{"compound": "Ca6PdBi2", "space_group": "P-62m, hexagonal", "method": "PET-OMat-S (machine-learned potential)", "remark": "without LO-TO splitting", "highest Γ-point phonon frequency [cm-1]": 209}
{"compound": "TiNbMoZn", "space_group": "P4mm, tetragonal", "method": "PBEsol", "remark": "without LO-TO splitting", "highest Γ-point phonon frequency [cm-1]": 275}
{"compound": "LaN2", "space_group": "C2/c, monoclinic", "method": "MACE-MPA-0 (machine-learned potential)", "remark": "without LO-TO splitting", "highest Γ-point phonon frequency [cm-1]": 1209}
{"compound": "Zr4NS", "space_group": "I41md", "method": "MACE-MPA-0 (machine-learned potential)", "remark": "without LO-TO splitting", "highest Γ-point phonon frequency [cm-1]": 377}
{"compound": "In5GaAs2Sb4", "space_group": "C2, monoclinic", "method": "PET-MAD-S 1.6+D3(BJ) (machine-learned potential)", "remark": "without LO-TO splitting", "highest Γ-point phonon frequency [cm-1]": 221}
{"compound": "RhNi3Al4", "space_group": "P4/mmm, tetragonal", "method": "PBEsol", "remark": "without LO-TO splitting", "highest Γ-point phonon frequency [cm-1]": 402}
{"compound": "Sc3Sb2S", "space_group": "P-3m1, trigonal", "method": "SevenNet-l3i5 (machine-learned potential)", "remark": "without LO-TO splitting", "highest Γ-point phonon frequency [cm-1]": 288}
{"compound": "RuCo6", "space_group": "R-3, rhombohedral", "method": "SevenNet-l3i5 (machine-learned potential)", "remark": "without LO-TO splitting", "highest Γ-point phonon frequency [cm-1]": 277}
{"compound": "PtIn4", "space_group": "P4/nbm, tetragonal", "method": "PET-OMat-S (machine-learned potential)", "remark": "without LO-TO splitting", "highest Γ-point phonon frequency [cm-1]": 139}
{"compound": "Li3YAs2", "space_group": "P-3m1, trigonal", "method": "PBEsol", "remark": "without LO-TO splitting", "highest Γ-point phonon frequency [cm-1]": 453}
{"compound": "Fe5O8", "space_group": "C2/m", "method": "PBEsol", "remark": "without LO-TO splitting", "highest Γ-point phonon frequency [cm-1]": 659}
{"compound": "AuAgBiSe3", "space_group": "P21/m, monoclinic", "method": "PBEsol", "remark": "without LO-TO splitting", "highest Γ-point phonon frequency [cm-1]": 217}
{"compound": "ScNb2B6", "space_group": "P6/mmm, hexagonal", "method": "PBEsol", "remark": "without LO-TO splitting", "highest Γ-point phonon frequency [cm-1]": 832}
{"compound": "Ni2ZrGe2", "space_group": "P4/nmm, tetragonal", "method": "PBEsol", "remark": "without LO-TO splitting", "highest Γ-point phonon frequency [cm-1]": 330}
{"compound": "Ta5W4Al", "space_group": "P4/mmm, tetragonal", "method": "PBEsol", "remark": "without LO-TO splitting", "highest Γ-point phonon frequency [cm-1]": 322}
{"compound": "CaZnIn", "space_group": "P-62m", "method": "MACE-MPA-0 (machine-learned potential)", "remark": "without LO-TO splitting", "highest Γ-point phonon frequency [cm-1]": 183}
{"compound": "Li3BrI2", "space_group": "Imm2, orthorhombic", "method": "PBEsol", "remark": "without LO-TO splitting", "highest Γ-point phonon frequency [cm-1]": 336}
{"compound": "Cd4AsSe2I", "space_group": "I-42m, tetragonal", "method": "PBEsol", "remark": "without LO-TO splitting", "highest Γ-point phonon frequency [cm-1]": 238}
{"compound": "Mg6PtAg2", "space_group": "P-3m1", "method": "PBEsol", "remark": "without LO-TO splitting", "highest Γ-point phonon frequency [cm-1]": 290}
{"compound": "CsInBiH", "space_group": "P3m1, trigonal", "method": "PET-MAD-S 1.6 (machine-learned potential)", "remark": "without LO-TO splitting", "highest Γ-point phonon frequency [cm-1]": 1473}
{"compound": "InSnBi", "space_group": "P3m1, trigonal", "method": "PBEsol", "remark": "without LO-TO splitting", "highest Γ-point phonon frequency [cm-1]": 99}
{"compound": "In3Ga3STe5", "space_group": "Cm, monoclinic", "method": "PET-OMat-S+D3(BJ) (machine-learned potential)", "remark": "without LO-TO splitting", "highest Γ-point phonon frequency [cm-1]": 313}
{"compound": "FeIr5In4", "space_group": "P4/mmm", "method": "PBEsol", "remark": "without LO-TO splitting", "highest Γ-point phonon frequency [cm-1]": 249}
{"compound": "IrCoGe2", "space_group": "Fm-3m", "method": "PET-OMat-S (machine-learned potential)", "remark": "without LO-TO splitting", "highest Γ-point phonon frequency [cm-1]": 178}